{"formula": "Zn2SnO4 (P4122) with 12.5% In substitution for Zn (3.1×10²¹ cm⁻³)", "case": "uncharged dopants in a regular array, each next to 4 oxygen atoms, r2SCAN lattice as before doping, point symmetry 2 at the dopant, SOC ignored", "xc": "HSE06 on r2SCAN geometries", "remark": "not checked against measurements; another form is close in energy, and other methods may prefer it", "number of free electrons per dopant": 1}